Calculated properties

compound & space group & functional & shear modulus [GPa] & Young's modulus [GPa] \\
\hline
C$_6$H$_6$ON$_2$S$_2$ & #14 & r²SCAN+rVV10 & 4 & 12 \\
Ti$_2$NbO$_6$ & #65 & r2SCAN & 109 & 282 \\
Pt$_{11}$AlGe$_{24}$ & #10 & r2SCAN & 57 & 146 \\
La$_3$PdCu$_3$ & #63 & r2SCAN & 14 & 40 \\
Bi$_3$CuNb$_{12}$O$_{36}$ & #1 & r2SCAN & 61 & 147 \\
Bi$_2$AsS$_2$ & #12 & r²SCAN+rVV10 & 23 & 57 \\
ZnHfN$_2$ & #33 & r2SCAN & 51 & 137 \\
HoTa$_3$O$_9$ & #11 & r2SCAN & 94 & 235 \\
Mn$_{24}$ClF$_{47}$ & #1 & r²SCAN+U & 25 & 69 \\
CoMnN$_2$ & #160 & r2SCAN & 60 & 159 \\
NbFeB & #189 & r2SCAN & 169 & 410 \\
LiCu$_2$TaSe$_4$ & #111 & r2SCAN & 13 & 34 \\